Task: estimate the transition-state theory on r2SCAN+rVV10 result for MoF6 adsorbed on a full inhibitor layer of ethanol (bound by EtOH → C2H5O* + ½ H2; 6.7 per nm²), less one molecule per cell, on pristine W(110) (supercell area of 1.48 nm²) (remark: not checked against measurements; each molecule is taken to wait as the bound ion; the adsorbed precursor is ionized, so this holds only at about one per cell; the reference layer relaxed to a lower form; with estimated vibrations).
Answer: Arrhenius desorption activation energy of the intact molecule at 400 °C 1.94 eV, log₁₀ of the Arrhenius prefactor for desorption of the intact molecule, in s⁻¹, at 400 °C 15.3, 250 °C rate constant for desorption as the intact molecule, as log10(k/s⁻¹) -3.4, 400 °C rate constant for desorption as the intact molecule, as log10(k/s⁻¹) 0.8 and 550 °C rate constant for desorption as the intact molecule, as log10(k/s⁻¹) 3.4

Task: estimate the HSE06-D3(BJ)//r2SCAN+rVV10 result for diethylzinc adsorbed on a full inhibitor layer of butanethiol (bound by BuSH + OH* → C4H9S* + H2O; 3.3 per nm²) on a-HfO₂ with a surface OH coverage of 6.7 per nm² (supercell area of 1.19 nm²) (remark: not checked against measurements; one patch of a glass that a learned potential made).
Answer: molecular ΔE_ads (negative for binding) -0.68 eV

Task: estimate the optB88-vdW//r2SCAN+rVV10 result for the reaction MoH(C5H5)2* + H2 → MoH2(C5H5)2* + H* (with that H on an atom that held the fragment) on TiN(111), with a full layer of O in the places of the next N, and H on one O in three, carrying the product of O-H* + MoCp2H2 → O-MoH(C5H5)2* + H2 (supercell area of 0.93 nm²) (remark: not checked against measurements; a structure isn't fully relaxed; the precursor's own reaction is doubtful; the reference surface relaxed to a lower form).
Answer: activation barrier relative to the adsorbed state 1.00 eV and ΔE‡ relative to the separated reactants 0.87 eV

Task: estimate the optB88-vdW//r2SCAN+rVV10 result for H2 adsorbed on methylated amorphous SiO2 (a model of SiOCH), with 2.8 Si-CH3 and 1.4 OH per nm², carrying the product of O-H* + Mo(C6H6)2 → O-Mo(C6H6)(C6H6·H)* (1.45 nm² cell) (remark: not checked against measurements; one patch of a glass that a learned potential made; the slab may have a lower form).
Answer: molecular ΔE_ads (negative for binding) -0.09 eV

Task: estimate the transition-state theory on optB88-vdW//r2SCAN+rVV10 result for the reaction NH2* + APTES → C9H22NO3Si* + NH3 (APTES = (3-aminopropyl)triethoxysilane) on amorphous Si₃N₄ with surface densities of 4.3 NH₂ and 4.3 NH per nm² (supercell area 1.16 nm², p_gas = 10 Pa) (remark: r2SCAN+rVV10 missed its lab check on sticking probabilities; a higher saddle may lie on the way; crowded by its periodic images; its edge-sharing tetrahedra may be unusually reactive; one patch of a glass that a learned potential made; the slab has a lower form).
Answer: log10 of the net rate per site in s⁻¹ at 150 °C, ignoring competing reactions -6.7, log10 of the net rate per site in s⁻¹ at 250 °C, ignoring competing reactions -5.6, log10 of the net rate per site in s⁻¹ at 350 °C, ignoring competing reactions -5.4 and log10 of the net rate per site in s⁻¹ at 450 °C, ignoring competing reactions -5.2

Task: estimate the transition-state theory on r2SCAN+rVV10 result for HfCl4 adsorbed on a full inhibitor layer of isopropanol (bound by iPrOH → C3H7O* + ½ H2; 3.4 per nm²) on bare Cu(111) (1.48 nm² cell, gas at 10 Pa) (remark: not checked against measurements; the adsorbed precursor has a lower state, perhaps behind a barrier; with estimated vibrations).
Answer: log10 θ_mol,eq (fractional, non-reactive) at 250 °C -9.1

Q: What does transition-state theory on rev-vdW-DF2//r2SCAN+rVV10 give for the reaction Hf(NMe2)4 → Hf(NMe2)3* + NMe2* (Hf(NMe2)4 = tetrakis(dimethylamido)hafnium) at a full inhibitor layer of 1,2-ethanedithiol (bound by ethanedithiol → C2H5S2* + ½ H2; 3.2 per nm²), less one molecule per cell, on pristine Ru(0001) (supercell area 1.57 nm², p_gas = 10 Pa) (remark: not checked against measurements; an unconfirmed saddle; the inhibitors move aside, over an unknown barrier; with estimated vibrations)?
A: The log k (base 10, k in s⁻¹) for the surface reaction from the adsorbed state at 250 °C is -1.3.

Task: estimate the transition-state theory on rev-vdW-DF2//r2SCAN+rVV10 result for the reaction [C6H6N]* + Ru(EtCp)2 → EtCp* + [C6H6N]Ru(EtCp) (Ru(EtCp)2 = bis(ethylcyclopentadienyl)ruthenium) at a full inhibitor layer of aniline (bound by aniline + OH* → C6H6N* + H2O; 3.6 per nm²), less one molecule per cell, on wurtzite CoO(0001) with 5.7 bridging OH per nm² (a model of cobalt's native oxide) (1.40 nm² cell, gas at 10 Pa) (remark: not checked against measurements; from a constrained structure, not a true saddle; this method nearly closes the oxide's gap; with estimated vibrations).
Answer: log10 of the net rate per site in s⁻¹ at 150 °C, ignoring competing reactions -28.0, log10 of the net rate per site in s⁻¹ at 250 °C, ignoring competing reactions -23.0 and log10 of the net rate per site in s⁻¹ at 350 °C, ignoring competing reactions -19.6

Q: What does transition-state theory on rev-vdW-DF2//r2SCAN+rVV10 give for the reaction hexyne → C6H9* + H* (by C-H scission, with the H going to the surface's N; hexyne = 3-hexyne) on bare cubic-phase TaN(100) with a distortion (supercell area 1.54 nm², p_gas = 10 Pa) (remark: this method missed its lab check on sticking probabilities; a structure isn't fully relaxed; its electronic state is in doubt; the ideal slab's distortion is peculiar to this cell; with estimated vibrations)?
A: The log k (base 10, k in s⁻¹) for the surface reaction from the adsorbed state at 250 °C is -0.6.